DFT results

[r2SCAN+rVV10] C15H15NO3S [P-1, No. 2]: absolute value of the nuclear quadrupole coupling constant of sulfur = 9.78 MHz, maximum sulfur nuclear quadrupole resonance (NQR) frequency = 4.95 MHz
[r2SCAN] Cr1 Ta1 Zr1 [Imma, No. 74]: absolute value of the nuclear quadrupole coupling constant of tantalum = 382 MHz, maximum tantalum nuclear quadrupole resonance (NQR) frequency = 81.8 MHz, Vzz at the Cr nucleus = -1.35 ×10²¹ V/m², ηQ(Cr) = 0.01, absolute value of the nuclear quadrupole coupling constant of chromium = 4.89 MHz, maximum chromium nuclear quadrupole resonance (NQR) frequency = 2.45 MHz
[r2SCAN+rVV10] C32H28Cl2CuN4 [P-1, No. 2]: absolute value of the nuclear quadrupole coupling constant of chlorine = 26.8 MHz, maximum chlorine nuclear quadrupole resonance (NQR) frequency = 13.7 MHz
[r2SCAN+U+rVV10] Br4 Mg1 Mn1 [P2/m, No. 10]: absolute value of the nuclear quadrupole coupling constant of manganese = 2.94 MHz, maximum manganese nuclear quadrupole resonance (NQR) frequency = 0.857 MHz
[r2SCAN] Ni1 Rh3 Sb4 Sr2 [P-4m2, No. 115]: absolute value of the nuclear quadrupole coupling constant of nickel = 1.33 MHz, maximum nickel nuclear quadrupole resonance (NQR) frequency = 0.665 MHz
[r2SCAN] ullmannite NiSbS: absolute value of the nuclear quadrupole coupling constant of antimony = 414 MHz, maximum antimony nuclear quadrupole resonance (NQR) frequency = 124 MHz, Vzz at the S nucleus = 3.63 ×10²¹ V/m², ηQ(S) = 0.00, absolute value of the nuclear quadrupole coupling constant of sulfur = 6.10 MHz, maximum sulfur nuclear quadrupole resonance (NQR) frequency = 3.05 MHz
[r2SCAN] Bi1 Rh1 Y1 [Pnma, No. 62]: absolute value of the nuclear quadrupole coupling constant of bismuth = 209 MHz, maximum bismuth nuclear quadrupole resonance (NQR) frequency = 34.7 MHz
[r2SCAN] CsK3Zn2Sn2 [Pm]: absolute value of the nuclear quadrupole coupling constant of zinc = 38.2 MHz, maximum zinc nuclear quadrupole resonance (NQR) frequency = 11.3 MHz
[r2SCAN+U] Co1 O6 Rb1 Te1 [P312, No. 149]: absolute value of the nuclear quadrupole coupling constant of cobalt = 160 MHz, maximum cobalt nuclear quadrupole resonance (NQR) frequency = 34.3 MHz, Vzz at the Te nucleus = 3.54 ×10²¹ V/m², ηQ(Te) = 0.00, Vzz at the O nucleus = -10.5 ×10²¹ V/m², ηQ(O) = 0.90
[r2SCAN] Co1 Ir1 La1 P2 [I-4m2, No. 119]: absolute value of the nuclear quadrupole coupling constant of cobalt = 22.7 MHz, maximum cobalt nuclear quadrupole resonance (NQR) frequency = 4.86 MHz, Vzz at the P nucleus = -1.30 ×10²¹ V/m², ηQ(P) = 0.43
[r2SCAN+rVV10] Ca1 Cl6 Cs1 Ir1 [P312, No. 149]: absolute value of the nuclear quadrupole coupling constant of calcium = 1.39 MHz, maximum calcium nuclear quadrupole resonance (NQR) frequency = 0.298 MHz, Vzz at the Cl nucleus = 18.6 ×10²¹ V/m², ηQ(Cl) = 0.26, absolute value of the nuclear quadrupole coupling constant of chlorine = 36.8 MHz, maximum chlorine nuclear quadrupole resonance (NQR) frequency = 18.6 MHz
[r2SCAN] Ba1 Hf2 O7 Sr2 [I4/mmm, No. 139]: absolute value of the nuclear quadrupole coupling constant of strontium = 58.9 MHz, maximum strontium nuclear quadrupole resonance (NQR) frequency = 9.81 MHz, Vzz at the Hf nucleus = 0.26 ×10²¹ V/m², ηQ(Hf) = 0.00, absolute value of the nuclear quadrupole coupling constant of hafnium = 21.4 MHz, maximum hafnium nuclear quadrupole resonance (NQR) frequency = 4.58 MHz